Computed values

* SrSn(PO4)2 (C2/c), interstitial O: r2SCAN with HSE06 band edges double donor level (2+/+) above E_v 0.23 eV, double donor level (2+/+) below E_c 5.60 eV, donor level (+/0) above E_v 1.67 eV, donor level (+/0) below E_c 4.16 eV, acceptor level (0/−) above E_v 3.40 eV, acceptor level (0/−) below E_c 2.43 eV